Simulation summary

According to SG4, a neutral vacant indium site in In2CuPd5 in Pbam (32-atom cell, from the pure elements) (remark: doubtful: it includes the strain energy of another functional's geometry) has a formation energy of 3.67 eV.

At the DFT-PBEsol level, a neutral O vacancy (site 1 of 5) in Ba2OsHO6 in Cm (30-atom cell, from the pure elements) (remark: not the ground state) shows a formation energy of 3.44 eV.